Calculations on a Ru3CoNiAl5(110) slab (space group P4mm) (8.3 Å film) with r²SCAN (remark: doubtful: it includes the strain energy of another functional's geometry) yield a specific surface energy of 2.32 J/m2. Calculations on an Y2ScCu3(101) slab (space group P4/mmm) (12.7 Å film) with MACE-MPA-0 (machine-learned potential) yield a specific surface energy of 1.29 J/m2. Calculations on a La6PtZn5(010) slab (space group Cmmm) (7.8 Å film) with vdW-DF3-opt1 (remark: doubtful: it includes the strain energy of another functional's geometry) yield a specific surface energy of 1.00 J/m2. With r²SCAN, we obtain for the (100) surface of GaAlAs2 (space group Imm2) (9.3 Å film) a specific surface energy of 0.34 J/m2. Calculations on a Bi(0001) slab (space group P6_3/mmc) (10.4 Å film) with PBEsol yield a specific surface energy of 0.26 J/m2. In experiments on Bi (phase not stated), the mean surface energy is 0.501 J/m² (509 to 518 K). Calculations on the (110) surface of Ag9Cu (space group P4/m) (4.5 Å film) with PET-MAD-S 1.6 (machine-learned potential) yield a specific surface energy of 1.17 J/m2. Calculations on a Ti5NiGa4(110) slab (space group P4/mmm) (7.8 Å film) with optB88-vdW (remark: doubtful: it includes the strain energy of another functional's geometry) yield a specific surface energy of 1.69 J/m2. With PET-OMat-S (machine-learned potential), we obtain for the (101) surface of Y5PtAu4 (space group P4/mmm) (6.9 Å film) a specific surface energy of 1.00 J/m2. Calculations on a Cs2HgSnTe4(100) slab (space group I-42m) (13.5 Å film) with HISS (remark: doubtful: it includes the strain energy of another functional's geometry) yield a specific surface energy of 0.15 J/m2. With LDA, we obtain for a HfS2(001) slab (space group Fd-3m) (10.2 Å film) (remark: doubtful: it includes the strain energy of another functional's geometry) a specific surface energy of 0.68 J/m2. With r²SCAN, we obtain for the (010) surface of NbCrTe5 (space group P21/m) (9.6 Å film) a specific surface energy of 0.59 J/m2. Calculations on an YRh2B2C(100) slab (space group I4/mmm) (3.7 Å film) with SCAN+rVV10 (remark: doubtful: it includes the strain energy of another functional's geometry) yield a specific surface energy of 2.24 J/m2. Calculations on a ZrCu2Zn(110) slab (space group Fm-3m) (4.3 Å film) with r²SCAN yield a specific surface energy of 1.69 J/m2. With PBEsol, we obtain for the (10-10) surface of Sc3Rh4Cu (space group R-3m) (5.1 Å film) a specific surface energy of 2.06 J/m2. Calculations on a ZnSiO3(11-20) slab (space group R3m) (9.4 Å film) with PBEsol yield a specific surface energy of -0.01 J/m2. Calculations on a VIr2Zn(110) slab (space group P4/mmm) (5.9 Å film) with rev-vdW-DF2 (remark: doubtful: it includes the strain energy of another functional's geometry) yield a specific surface energy of 2.74 J/m2. Calculations on the (110) surface of BaHfSe3 (space group Cmcm) (10.0 Å film) with r²SCAN yield a specific surface energy of 0.33 J/m2. Calculations on a LaRhNiP2(100) slab (space group P4/nmm) (10.2 Å film) with r²SCAN yield a specific surface energy of 1.13 J/m2. With HSEsol, we obtain for a SrPt2CuSi2(10-10) slab (space group P-3m1) (10.8 Å film) (remark: doubtful: it includes the strain energy of another functional's geometry) a specific surface energy of 1.78 J/m2. With vdW-DF3-opt1, we obtain for a BaCuAlSi2(100) slab (space group I-4m2) (8.7 Å film) (remark: doubtful: it includes the strain energy of another functional's geometry) a specific surface energy of 0.96 J/m2. With LDA, we obtain for an In2Te3(0001) slab (space group R-3c) (6.7 Å film) (remark: doubtful: it includes the strain energy of another functional's geometry) a specific surface energy of 0.21 J/m2. With r²SCAN, we obtain for a Fe2Pd6Ag(100) slab (space group C2/m) (8.1 Å film) a specific surface energy of 1.75 J/m2. Calculations on the (110) surface of CuZnAs (space group F-43m) (8.1 Å film) with PET-OMAD-S (machine-learned potential) yield a specific surface energy of 0.86 J/m2. Calculations on a HfRh2Al5(100) slab (space group I4/mmm) (6.1 Å film) with PBEsol yield a specific surface energy of 2.04 J/m2. Calculations on a BaSrPtGe(11-20) slab (space group R3m) (6.6 Å film) with r2SCAN+SOC (remark: doubtful: it includes the strain energy of another functional's geometry) yield a specific surface energy of 0.62 J/m2. With PET-OMAD-S (machine-learned potential), we obtain for a Sr2Bi2O2Se3(010) slab (space group C2/m) (6.1 Å film) a specific surface energy of 0.82 J/m2. With HSE06, we obtain for a Sc2Pd2Sn(100) slab (space group P4/mbm) (15.0 Å film) (remark: doubtful: it includes the strain energy of another functional's geometry) a specific surface energy of 1.41 J/m2. With HSEsol, we obtain for the (11-20) surface of TiZnGa (space group P-6m2) (4.2 Å film) (remark: doubtful: it includes the strain energy of another functional's geometry) a specific surface energy of 1.60 J/m2. Calculations on the (10-10) surface of Ti2NbRu6Al3 (space group P-3m1) (7.4 Å film) with optPBE-vdW (remark: doubtful: it includes the strain energy of another functional's geometry) yield a specific surface energy of 2.70 J/m2. Calculations on a CuInSTe(010) slab (space group Cc) (8.2 Å film) with HSE06 yield a specific surface energy of 0.34 J/m2. With PBEsol+D3(BJ), we obtain for an ordered ZnS0.25Se0.75(11-20) slab (space group P3m1) (3.9 Å film) (remark: doubtful: it includes the strain energy of another functional's geometry) a specific surface energy of 0.62 J/m2. With PBEsol, we obtain for a La3Ru2Cu4(010) slab (space group C2/m) (8.4 Å film) a specific surface energy of 1.10 J/m2.